Calculated properties

Within ωB97M-V without VV10//ωB97X-D3(BJ), gaseous IrO2I (name: iododioxoiridium) (remark: not checked against measurements) is found to have an isotropic static electronic polarizability of 11.3 Å^3.
Within ωB97M-V without VV10//ωB97X-D3(BJ), gaseous AlH2(SiMe3) (name: dihydrido(trimethylsilyl)aluminium) (remark: not checked against measurements) is found to have an isotropic static electronic polarizability of 15.0 Å^3.
gaseous PtBr2(CO)2 (name: dibromodicarbonylplatinum) was studied in ωB97M-V without VV10//ωB97X-D3(BJ) (remark: not checked against measurements), where its isotropic static electronic polarizability equals 16.3 Å^3.
gaseous Zr(NH2)(NMe2) (name: amido(dimethylamido)zirconium) was studied in ωB97M-V without VV10//ωB97X-D3(BJ) (remark: not checked against measurements; a ground state's spin is unsure; spin-contaminated), where its isotropic static electronic polarizability equals 19.7 Å^3.